Simulation summary

Lu$_{3}$Ni$_{8}$Al in P6$_{3}$/mmc was studied in DFT (r2SCAN), where its ρλ product along the least favorable axis equals 24.4 ×10⁻¹⁶ Ω m².
Within DFT (r2SCAN), Sr2MgCuZn2 in Ibam is found to have a ρλ product along the least favorable axis of 41.9 ×10⁻¹⁶ Ω m².
Within DFT (r2SCAN), Sc$_{5}$Pd$_{2}$Al$_{4}$ in Pbam is found to have a ρλ product along the least favorable axis of 42.0 ×10⁻¹⁶ Ω m².
Within DFT (r2SCAN), Rh$_{2}$VSi in Cmcm is found to have a ρλ product along the least favorable axis of 37.4 ×10⁻¹⁶ Ω m².
Ba$_{4}$Pd$_{2}$Al$_{3}$ in C2/m was studied in DFT (r2SCAN), where its ρλ product along the least favorable axis equals 76.6 ×10⁻¹⁶ Ω m².
Sc$_{2}$CrGa$_{3}$ in P6$_{3}$/mmc was studied in DFT (r2SCAN), where its ρλ product along the least favorable axis equals 52.1 ×10⁻¹⁶ Ω m² and its degree of spin polarization of the current equals -59 %.
FeNiRh in Imm2 was studied in DFT (r2SCAN), where its ρλ product along the least favorable axis equals 14.4 ×10⁻¹⁶ Ω m² and its degree of spin polarization of the current equals 78 %.
La$_{8}$PtGe$_{5}$ in I$\bar{4}$ was studied in DFT (r2SCAN), where its ρλ product along the least favorable axis equals 354 ×10⁻¹⁶ Ω m².
Within DFT (r2SCAN), Sc2HfCu3 in Cmmm is found to have a ρλ product along the least favorable axis of 11.3 ×10⁻¹⁶ Ω m².
Ca$_{2}$Zn$_{3}$Ga in Cm was studied in DFT (r2SCAN), where its ρλ product along the least favorable axis equals 30.4 ×10⁻¹⁶ Ω m².
Nb$_{4}$WMn$_{5}$ in P4/mmm was studied in DFT (r2SCAN), where its ρλ product along the least favorable axis equals 21.3 ×10⁻¹⁶ Ω m².
La2Ir3AuSb4 in P-4m2 was studied in DFT (r2SCAN), where its ρλ product along the least favorable axis equals 56.8 ×10⁻¹⁶ Ω m².
Within DFT (r2SCAN), LaNbN$_{2}$ in Pnma is found to have a ρλ product along the least favorable axis of 34.3 ×10⁻¹⁶ Ω m².
Within DFT (r2SCAN), Ca$_{2}$AgGa$_{2}$ in C2/m is found to have a ρλ product along the least favorable axis of 37.5 ×10⁻¹⁶ Ω m².
La2MgPd3Ga4 in P-4m2 was studied in DFT (r2SCAN), where its ρλ product along the least favorable axis equals 33.5 ×10⁻¹⁶ Ω m².
Within DFT (r2SCAN), SrCu4Si2 in I4/mcm is found to have a ρλ product along the least favorable axis of 17.2 ×10⁻¹⁶ Ω m².